Simulation summary

Q: What does r2SCAN+rVV10 give for a free-standing (001) film of 6 cation layers cut from polar orthorhombic (Pca21) Hf0.5Zr0.5O2 (polar axis c, Hf and Zr in alternate planes, 1×2 cell, with 2 × (OH⁻ added on the positive face and H⁺ added on the negative face), doped with 1 Zn for Hf and 1 O vacancy per 53 Å² cell, dopants in the outermost cation layer at the polarization's negative face) (remark: not checked against measurements; includes a lasting rearrangement of the host)?
A: The mean CN_eff(Zn) is 3.9, the ⟨d_bond⟩ of Zn is 1.979 Å, the avg. Zn partial charge (Bader) is 1.31 e, the separation of the closest Zn–V_O pair is 2.43 Å and the average change in bond vectors far from the dopants is 0.01 Å.